Computed values

LDA gives antiperovskite FeCo3N a net moment of 1.41 μB per atom.
PBEsol predicts that GGG (gadolinium gallium garnet) has a net moment of 1.05 μB per atom.
PBEsol gives TiTaO4 (space group P2/c) a net moment of 0.16 μB per atom.
mBEEF gives CoCu2 (space group P-3m1) (-3% biaxial strain in the (0001) plane) a net moment of 0.58 μB per atom.
LDA gives Cu2MnGeS4 (space group I-42m) (+2% biaxial strain in the (001) plane) a net moment of 0.62 μB per atom.
LDA gives Fe3Au8 (space group C2/m) (on the lattice of Fe3Pd8) a net moment of 0.79 μB per atom.
GAM gives BaLaNiSbO6 (space group Cm) a net moment of 0.20 μB per atom.
OFR2 gives FeIr3 (space group P63/mmc) (remark: not the ground state) a net moment of 0.72 μB per atom.
HSE06 predicts that Ti3Si (space group Fm-3m) has a net moment of 0.47 μB per atom.
PBEsol gives MnHg3Se4 (space group P-43m) (spins alternating (001) planes) a net moment of 0.00 μB per atom.
TM predicts that SnTaVS6 (space group P312) has a net moment of 0.14 μB per atom.
r²SCAN gives Hf2FeIr (space group P4/mmm) a net moment of 0.29 μB per atom.
rVV10 gives VPd3 (space group P63/mmc) (+0.75% biaxial strain in the (0001) plane) a net moment of 0.28 μB per atom.
r²SCAN gives NiZrGeAs (space group P4/nmm) a net moment of 0.09 μB per atom.
sX-LDA gives Li2MnCl4 (space group I-4) a net moment of 0.71 μB per atom.
PBEsol gives CaFeSn (space group P4/nmm) a net moment of 0.79 μB per atom.
HSE06 gives Ca2VO4 (space group I-42d) (spins ferromagnetic) a net moment of 0.14 μB per atom.
PBEsol predicts that Hf2MnNi3 (space group R-3m) has a net moment of 0.40 μB per atom.
PBEsol+SOC predicts that Ca2FeIr4Ge3 (space group P-4m2) has a net moment of 0.31 μB per atom.
rSCAN gives LiFeBr2I2 (space group C2) a net moment of 0.00 μB per atom.
r²SCAN predicts that ScMnCl5 (space group C2/c) (spins up-down-up-down) has a net moment of 0.00 μB per atom.
vdW-DF-cx predicts that MnFe2Ni (space group P4/mmm) (-0.8% biaxial strain in the (001) plane) (remark: doubtful) has a net moment of 0.67 μB per atom.
MS0 gives Co6Al (space group R-3) a net moment of 1.52 μB per atom.
HSE06 gives rubidium manganese trichloride (space group P4/mbm) (spins parallel) a net moment of 1.00 μB per atom.
r²SCAN predicts that BaVCoP2 (space group I-4m2) has a net moment of 0.46 μB per atom.
r²SCAN gives EuCa6 (space group R-3) (-1.2% biaxial strain in the (0001) plane) a net moment of 1.09 μB per atom.
BEEF-vdW predicts that MgMnCoPt (space group F-43m) has a net moment of 1.06 μB per atom.
PBEsol predicts that Ba2IrNiO6 (space group Fm-3m) (remark: doubtful) has a net moment of 0.49 μB per atom.
PBEsol predicts that TmCuGe (space group P63mc) (-1.2% uniaxial strain along [11-20]) has a net moment of 0.52 μB per atom.
HSE06 gives Sr4CrFeO6 (space group C2/m) (+1.6% uniaxial strain along [001], other dimensions held) a net moment of 0.00 μB per atom.
HSE06 predicts that MnGa4 (space group Im-3m) (remark: not the ground state) has a net moment of 0.20 μB per atom.
PBEsol gives Mn3Co5 (space group Pmm2) (+1.5% biaxial strain in the (001) plane) a net moment of 0.25 μB per atom.